Simulation summary

LaScO3/SrHf0.75Ge0.25O3 on SrHf0.75Ge0.25O3(001) was studied in a dielectric-dependent hybrid+SOC (remark: this method failed a lab check: barrier for electrons), where its band offset CBM(SrHf₀.₇₅Ge₀.₂₅O₃) − CBM(LaScO₃) equals -0.118 eV.

Within HSE06+SOC, the junction between SiGe (78.125% Ge) and Ge, (001) orientation, at the in-plane lattice constant of Si₀.₂₅Ge₀.₇₅ is found to have a band offset CBM(Ge) − CBM(Si₀.₂₁₈₇₅Ge₀.₇₈₁₂₅) of -0.008 eV, a band offset VBM(Si₀.₂₁₈₇₅Ge₀.₇₈₁₂₅) − VBM(Ge) of -0.226 eV, a calculated band gap of Si₀.₂₁₈₇₅Ge₀.₇₈₁₂₅ of 0.938 eV and a calculated band gap of Ge of 0.704 eV.

Within HSE06+SOC, the junction between Si and SiGe (75% Ge), (110) orientation, at the in-plane lattice constant of Ge is found to have a band offset CBM(Si₀.₂₅Ge₀.₇₅) − CBM(Si) of 0.415 eV, a band offset VBM(Si) − VBM(Si₀.₂₅Ge₀.₇₅) of -0.409 eV, a calculated band gap of Si of 0.845 eV and a calculated band gap of Si₀.₂₅Ge₀.₇₅ of 0.850 eV.

the junction between Al₀.₉₃₇₅Ga₀.₀₆₂₅As₀.₈₁₂₅P₀.₁₈₇₅ and In₀.₂₅Ga₀.₇₅As₀.₅P₀.₅, (001) orientation, at the in-plane lattice constant of GaAs was studied in HSE06+SOC, where its band offset CBM(In₀.₂₅Ga₀.₇₅As₀.₅P₀.₅) − CBM(Al₀.₉₃₇₅Ga₀.₀₆₂₅As₀.₈₁₂₅P₀.₁₈₇₅) equals -0.010 eV, its band offset VBM(Al₀.₉₃₇₅Ga₀.₀₆₂₅As₀.₈₁₂₅P₀.₁₈₇₅) − VBM(In₀.₂₅Ga₀.₇₅As₀.₅P₀.₅) equals -0.390 eV, its calculated band gap of Al₀.₉₃₇₅Ga₀.₀₆₂₅As₀.₈₁₂₅P₀.₁₈₇₅ equals 1.956 eV and its calculated band gap of In₀.₂₅Ga₀.₇₅As₀.₅P₀.₅ equals 1.556 eV.

Within a dielectric-dependent hybrid+SOC, the junction between β-AlIn₀.₂₅Ga₀.₇₅O₃ and β-(Al₀.₆₂₅Ga₀.₃₇₅)₂O₃, (−201) orientation, at the in-plane lattice constant of β-AlIn₀.₂₅Ga₀.₇₅O₃ is found to have a band offset CBM(β-(Al0.625Ga0.375)2O3) − CBM(β-AlIn0.25Ga0.75O3) of 0.388 eV, a calculated band gap of β-AlIn₀.₂₅Ga₀.₇₅O₃ of 5.769 eV and a calculated band gap of β-(Al0.625Ga0.375)2O3 of 6.416 eV.

Within HSE06+SOC, the junction between InP and InAlAs (18.75% In), (110) orientation, at the in-plane lattice constant of InP is found to have a band offset CBM(In₀.₁₈₇₅Al₀.₈₁₂₅As) − CBM(InP) of 0.521 eV, a band offset VBM(InP) − VBM(In₀.₁₈₇₅Al₀.₈₁₂₅As) of -0.121 eV, a calculated band gap of InP of 1.384 eV and a calculated band gap of In₀.₁₈₇₅Al₀.₈₁₂₅As of 1.784 eV.

Within HSE06+SOC, the junction between Al₀.₇₅Ga₀.₂₅As₀.₁₈₇₅Sb₀.₈₁₂₅ and InAs, (001) orientation, at the in-plane lattice constant of AlP₀.₁₂₅Sb₀.₈₇₅ is found to have a band offset CBM(InAs) − CBM(Al₀.₇₅Ga₀.₂₅As₀.₁₈₇₅Sb₀.₈₁₂₅) of -1.301 eV, a band offset VBM(Al₀.₇₅Ga₀.₂₅As₀.₁₈₇₅Sb₀.₈₁₂₅) − VBM(InAs) of 0.200 eV, a calculated band gap of Al₀.₇₅Ga₀.₂₅As₀.₁₈₇₅Sb₀.₈₁₂₅ of 1.405 eV and a calculated band gap of InAs of 0.304 eV.

β-Al0.75In0.5Ga0.75O3/β-Al0.5Ga1.5O3 on β-Ga2O3(−201) was studied in a dielectric-dependent hybrid+SOC, where its band offset CBM(β-Al₀.₅Ga₁.₅O₃) − CBM(β-Al₀.₇₅In₀.₅Ga₀.₇₅O₃) equals 0.129 eV, its calculated band gap of β-Al₀.₇₅In₀.₅Ga₀.₇₅O₃ equals 4.969 eV and its calculated band gap of β-Al₀.₅Ga₁.₅O₃ equals 5.409 eV.

the junction between ZnMgSe (43.75% Zn) and In₀.₃₇₅Al₀.₁₈₇₅Ga₀.₄₃₇₅As, (110) orientation, at the in-plane lattice constant of InP was studied in HSE06+SOC (remark: this method failed a lab check: barrier for electrons), where its band offset CBM(In₀.₃₇₅Al₀.₁₈₇₅Ga₀.₄₃₇₅As) − CBM(Zn₀.₄₃₇₅Mg₀.₅₆₂₅Se) equals -0.489 eV.

the junction between ZnSe and AlGaAs (93.75% Al), (110) orientation, at the in-plane lattice constant of Al₀.₉₃₇₅Ga₀.₀₆₂₅As was studied in HSE06+SOC (remark: this method failed a lab check: barrier for electrons), where its band offset CBM(Al₀.₉₃₇₅Ga₀.₀₆₂₅As) − CBM(ZnSe) equals 0.222 eV.

Within HSE06+SOC, ZnO/Mg0.25Zn0.75O on GaN(0001) is found to have a band offset CBM(Mg₀.₂₅Zn₀.₇₅O) − CBM(ZnO) of 0.338 eV, a calculated band gap of ZnO of 2.459 eV and a calculated band gap of Mg₀.₂₅Zn₀.₇₅O of 3.022 eV.

the junction between MgZnO (18.75% Mg) and CdZnO (6.25% Cd), (0001) orientation, at the in-plane lattice constant of Cd₀.₀₆₂₅Zn₀.₉₃₇₅O was studied in HSE06+SOC, where its band offset CBM(Cd₀.₀₆₂₅Zn₀.₉₃₇₅O) − CBM(Mg₀.₁₈₇₅Zn₀.₈₁₂₅O) equals -0.396 eV, its calculated band gap of Mg₀.₁₈₇₅Zn₀.₈₁₂₅O equals 2.865 eV and its calculated band gap of Cd₀.₀₆₂₅Zn₀.₉₃₇₅O equals 2.293 eV.